Computed values

| formula | system | method | remark | result |
|---|---|---|---|---|
| SiH$_2$I$_2$* → SiHI$_2$* + H* on Si-terminated IrSi(011) (b < a < c) with 19.1 Ir nm⁻² preadsorbed | 1.57 nm² cell | rev-vdW-DF2 | not checked against measurements; it may split as it lands; the surface itself rearranges; an adsorbed state may be short-lived | reaction energy with each species adsorbed separately -1.90 eV |
| NiCl$_2$(ad) + Al(N(CH$_3$)$_2$)3(ad) → NiCl(ad) + Al(N(CH$_3$)$_2$)3Cl(ad) on Ni$_2$Al$_3$(10$\bar{1}$1) (Al-terminated) | - | rev-vdW-DF2 | this method puts whole depositions too far uphill | reaction energy with each species adsorbed separately 0.11 eV |
| the reaction Mo(N(CH3)2)3(NH2)* + H* → Mo(N(CH3)2)2(NH2)* + HN(CH3)2* on Mo/N-terminated β-Mo2N(001) | - | optB88-vdW//rev-vdW-DF2 | this method puts whole depositions too far uphill | reaction energy with each species adsorbed separately -0.14 eV |
| elementary step Al(CH$_3$)Cl* → AlCl* + CH$_3$* on RuAl(110) with mixed Al/Ru termination | - | RPBE//rev-vdW-DF2 | this method puts whole depositions too far uphill | reaction energy with each species adsorbed separately 0.04 eV |
| the reaction CH3OH* + O* → CH3O* + OH* on Ru(0001) precovered with 9.8 O per nm² | 1.02 nm² cell | rev-vdW-DF2 | not checked against measurements | reaction energy with each species adsorbed separately 0.27 eV |
| elementary step CH$_3$N(CH)CH$_2$* + * → CH$_3$NCH$_2$* + CH* on Al-terminated NiAl(100) | - | RPBE//rev-vdW-DF2 | not checked against measurements | reaction energy with each species adsorbed separately -0.68 eV |
| (110)-oriented GaP surface, otherwise free of adsorbates | reaction C2H5* + H* → C2H6(g) (recombinative desorption) at two top atoms that face each other across a trough (Ga-C2H5 and P-H), 1.25 nm² cell | RPBE//r²SCAN+rVV10 | not checked against measurements | energy of the separated products relative to the initial state -0.87 eV; E$_{adsorbed}$ products − E$_{reactants}$, before desorption -0.68 eV; volatile by-product desorption energy -0.19 eV |
| CH$_3$C(C)CH$_2$_ads → CH$_3$C(C)CH_ads + H_ads on silicon-terminated Mo$_5$Si$_3$(110) | - | rev-vdW-DF2 | not checked against measurements | reaction energy with each species adsorbed separately 0.13 eV |
| the reaction CpH* → (Cp)* + H* on Si-terminated HfSi(210) (axes b < c < a) | - | rev-vdW-DF2 | not checked against measurements | reaction energy with each species adsorbed separately -0.66 eV |
| reaction Ni(CO)* → Ni* + CO* on Si-terminated NiSi2(111) precovered with 15.6 Ni per nm² | 1.15 nm² cell | r²SCAN+rVV10//rev-vdW-DF2 | this method puts whole depositions too far uphill | reaction energy with each species adsorbed separately 0.28 eV |
| hydroxylated monoclinic HfO2(-111), with 2.3 terminal OH and 2.3 bridging OH per nm² | reaction O-H* + GaMe3 → O-GaMe2* + CH4 (first ligand exchange), 1.31 nm² cell | HSE06-D3(BJ)//r²SCAN+rVV10 | not checked against measurements | energy of the separated products relative to the separated reactants for the best site identified -2.24 eV |
| HfSiO$_4$ (amorphous) | reaction Si-O + NH3 → Si-NH2 + H-O of one molecule with one Si-O bond, at one 1.59 Å bond picked for a low product, with the attacked Si bonded to 4 O, and the leaving O to 1 Si and 1 Hf at an angle of 103° to the bond | r²SCAN+rVV10 | this method missed its lab check on reaction energies; a learned potential made the glass; other bonds change too; the search is unsure in glasses with a metal | E(product) − E(empty glass) − E(free molecule) -0.66 eV |
| reaction Ti(CH3)2Cp2* → Ti(cyclo[CCHCHCHCH])(CH3)2(Cp)* + H* on N/Ti-terminated TiN(100) | - | RPBE//rev-vdW-DF2 | this method puts whole depositions too far uphill | reaction energy with each species adsorbed separately 1.71 eV |
| reaction Al(acac)I* → Al(acac)* + I* on Al/Cu-terminated η2-CuAl(001) (axes b < c < a) | acac: acetylacetonate | rev-vdW-DF2 | this method puts whole depositions too far uphill | reaction energy with each species adsorbed separately 0.35 eV |
| the reaction CH3CH2I* → CH2CH2I* + H* on Rh(111) precovered with 1.9 acac per nm² | 1.57 nm² cell, acac: acetylacetonate | rev-vdW-DF2 | not checked against measurements; an adsorbed state may be short-lived | reaction energy with each species adsorbed separately 0.22 eV |
| Si$_{0.5}$Ge$_{0.5}$(100)(2×1) with one F per dimer atom | etch step F2(g) → F (on a further Ge) + F (on the site's own Ge), with none of the surface's bonds parted, though Si-Ge is stretched to 2.9 Å (the first reaction of F2 near the Ge-Si dimer bond of (*Ge)2(*SiF)GeF), 1.22 nm² cell | HSE06-D3(BJ)//r²SCAN+rVV10 | not checked against measurements; a structure isn't fully relaxed; its electronic state is in doubt; one random arrangement of the alloy | reaction energy referenced to the separated reactants -3.52 eV |
| reaction MoO(acac)2(OH)* + H* → MoO(acac)2* + H2O* on Mo(111) | acac: acetylacetonate | RPBE//rev-vdW-DF2 | this method puts whole depositions too far uphill; close to its periodic image, so may depend on the cell's size | reaction energy with each species adsorbed separately 0.68 eV |
| cleavage of SiH$_2$Cl$_2$* into SiH$_2$Cl* and Cl* on the (100) face of Co/Si-terminated CoSi predosed with 0.6 iPr-dad per square nanometre | 1.56 nm² cell, iPr-dad: 1,4-diisopropyl-1,4-diazabutadiene | RPBE//rev-vdW-DF2 | not checked against measurements; an adsorbed state may be short-lived | reaction energy with each species adsorbed separately 0.09 eV |
| reaction AlH(CH3)2* → Al(CH3)2* + H* on Al/Sc-terminated Al3Sc(111) precovered with 2.5 (MeCp) per nm² | 2.03 nm² cell | rev-vdW-DF2 | this method puts whole depositions too far uphill; the surface itself rearranges; the layer rearranges into a higher form than its reference, and a lower one may exist; may include a further rebuilding of the surface | reaction energy with each species adsorbed separately -0.14 eV |
| the reaction Ti(CH3NCH2)(N(CH3)2)Cl2* → Ti(N(CH3)2)Cl2* + CH3NCH2* on Si/Ti-terminated Ti5Si3(0001) | - | optB88-vdW//rev-vdW-DF2 | this method puts whole depositions too far uphill; the program warned about an electronic state | reaction energy with each species adsorbed separately -0.98 eV |
| reaction SiN(C(CH3)(NCH3))(CH3)* → Me-amd* + Si* on Co/Si-terminated CoSi2(110) | Me-amd: N,N'-dimethylacetamidinate | r²SCAN+rVV10//rev-vdW-DF2 | not checked against measurements | reaction energy with each species adsorbed separately 0.21 eV |
| bare bixbyite Y2O3(111) | etch step *OH + *OH → *O + H2O(g) (H2O forming from OH and a neighbouring OH; once the site has reacted with 2 HCl), 1.94 nm² cell | r²SCAN+rVV10 | not checked against measurements; the initial surface may have a lower form | energy change on reaction to the separated products 3.52 eV; reaction energy, products adsorbed (before desorption) 2.13 eV |
| the reaction Ta(cyclo[CCHCHCHCH])(Cp)* → Ta(Cp)* + cyclo[CCHCHCHCH]* on N-terminated ε-TaN(10-11) | - | r²SCAN+rVV10//rev-vdW-DF2 | this method puts whole depositions too far uphill; an adsorbate's ring lies on the surface, and has nearly left its metal | reaction energy with each species adsorbed separately 0.24 eV |
| breakdown of surface-bound SiCl$_2$CH$_3$ to adsorbed CH$_3$ and SiCl$_2$ fragments on (010)-oriented ScSi (Sc/Si surface termination, unit cell edges c < a < b) | - | rev-vdW-DF2 | not checked against measurements | reaction energy with each species adsorbed separately 0.15 eV |
| bare β-Si3N4(0001) | reaction AlMe3 → AlMe2* + Me* (dissociative adsorption), 1.50 nm² cell | rev-vdW-DF2//r²SCAN+rVV10 | not checked against measurements; other bonds change too | reaction energy ΔE$_r$ with respect to the isolated reactants -5.79 eV |
| dissociation step *Hf(NH)F2 → *HfF2 + *NH on the (100) facet of HfN terminated by both Hf and N | - | RPBE//rev-vdW-DF2 | this method puts whole depositions too far uphill | reaction energy with each species adsorbed separately 1.47 eV |
| the reaction CNH* → CN* + H* on Ni/Si-terminated NiSi(111) | - | r²SCAN+rVV10//rev-vdW-DF2 | not checked against measurements | reaction energy with each species adsorbed separately -0.31 eV |
| splitting of surface-bound SiBr$_3$N(CH$_3$)$_2$ into surface-bound SiBr$_2$N(CH$_3$)$_2$ and one bromine adatom on the molybdenum/silicon-terminated (110) face of tetragonal MoSi$_2$ | - | optB88-vdW//rev-vdW-DF2 | not checked against measurements; an adsorbate has partly split | reaction energy with each species adsorbed separately -0.42 eV |
| the reaction SiN(CH3)2* → N(CH3)2* + Si* on Ru/Si-terminated CsCl-type RuSi(110) precovered with 14.4 Si per nm² | 0.97 nm² cell | RPBE//rev-vdW-DF2 | not checked against measurements; the surface itself rearranges; an adsorbed state may be short-lived | reaction energy with each species adsorbed separately -0.10 eV |
| reaction IrCl* → Ir* + Cl* on Al/Ir-terminated IrAl(110) precovered with 6.8 Al(CH3) per nm² | 1.02 nm² cell | optB88-vdW//rev-vdW-DF2 | this method puts whole depositions too far uphill; the layer rearranges into a higher form than its reference, and a lower one may exist; an adsorbed state may be short-lived | reaction energy with each species adsorbed separately 1.81 eV |
| bond-switching model of amorphous SiO$_2$ at normal density | reaction Si-O + HBr → Si-Br + H-O of one molecule with one Si-O bond, at one 1.61 Å bond picked as typical, with the attacked Si bonded to 4 O, and the leaving O to 2 Si at an angle of 146° to the bond | rev-vdW-DF2 on r²SCAN+rVV10 geometries | the same calculation in r2SCAN+rVV10 missed its lab check on reaction energies; the glass is a bond-switching model; the attacked bond doesn't fully break | E(product) − E(empty glass) − E(free molecule) 1.49 eV |
| phosphorus-doped oxide (PSG) with 1 P per 8 Si (Si$_{32}$P$_4$O$_{74}$ cell) | reaction P-O + CH3OH → P-OCH3 + H-O of one molecule with one P-O bond, at one 1.59 Å bond picked for a low product, with the attacked P bonded to 4 O, and the leaving O to 2 P at an angle of 132° to the bond | r²SCAN on r²SCAN+rVV10 geometries | the same calculation in r2SCAN+rVV10 missed its lab check on reaction energies; the glass is a bond-switching model | E(product) − E(empty glass) − E(free molecule) -0.51 eV |